Compound; Space group; Case; Functional; E_f [eV per atom]; experimental value
Fe5Ni7; P4/mmm, no. 123; -; r²SCAN; -0.11; -
Ti3MoB4; Amm2, no. 38; -; r²SCAN; -0.88; -
LiMgPdSb; F-43m, no. 216; -; r²SCAN; -0.61; -
Tm3Ag3Sb4; I-43d, no. 220; -; r²SCAN; -0.64; -
Zn2Co3O8; P4_332, no. 212; -; r²SCAN; -1.25; -
LaZnC; C2/m; -; r²SCAN; -0.34; -
NiAl31O48; P1, no. 1; -; r²SCAN; -3.23; -
Cs2KSb2Br9; P-3m1; -; r²SCAN+rVV10; -1.30; -
Cu2MgGeSe4; I-42m, no. 121; -; HSE; -0.62; -
antimony mononitride; Cmc2_1, no. 36; no spin; r²SCAN+rVV10; 0.30; -
BiPt2Te3; P-3m1, no. 164; -; r²SCAN+rVV10; -0.39; -
PdAu2Zn; I4/mmm, no. 139; -; r²SCAN; -0.26; -
Y2InAl2; Cmmm; -; r²SCAN; -0.57; -
Ru5Rh7; Cmmm, no. 65; -; r²SCAN; 0.03; -
defect chalcopyrite mercury selenogallate; I-4, no. 82; -; optB86b-vdW; -0.47; -
alpha-ZrSi; Pnma; -; r²SCAN+rVV10; -1.00; formation enthalpy -37 kcal/mol (FeB type, 298 K)